| formula | space group | functional | theoretical bandgap [eV] |
|---|---|---|---|
| Li$_{2}$TaSbO$_{6}$ | R-3, No. 148 | WC | 2.88 |